DFT results

crystal; system; method; remark; result
(101) surface of α-cristobalite SiO2 with a single-silanol density of 4.9 nm⁻²; "surface O atom (bonded to H and Si, and to Ru of the adsorbate; donating an H bond to O; 0.1 Å below the adsorbate-free surface's top heavy atom) beside the adsorbed product of the step O-H* + Ru(EtCp)(dmpd) → O-Ru(dmpd)* + EtCpH (dmpd = 2,4-dimethylpentadienyl), coverage 0.61 per nm²"; r2SCAN+rVV10; the product may have lower forms; "internuclear distance of the oxygen-hydrogen bond 0.97 Å; internuclear distance of the oxygen-silicon bond 1.65 Å; interatomic distance of the O-Ru bond (substrate to adsorbate) 2.31 Å; length of the hydrogen bond donated to oxygen, measured between H and the acceptor 2.27 Å"
hydroxylated α-Al2O3(0001) surface with 15.3 bridging OH groups per nm²; "O atom (in Cl3HMoO; bonded to H and Mo; accepting an H bond from O) of the adsorbed product of the step O-MoCl4* + H2O → O-MoCl3(OH)* + HCl (earlier: MoCl5 binds at O-H and loses Cl as HCl), coverage 0.73 per nm²"; r2SCAN+rVV10; the product may have lower forms; "internuclear distance of the oxygen-hydrogen bond 0.97 Å; internuclear distance of the oxygen-molybdenum bond 1.92 Å; H···A distance as acceptor A in O–H···A 2.07 Å; z coordinate relative to the highest non-hydrogen atom of the slab without adsorbate 2.6 Å"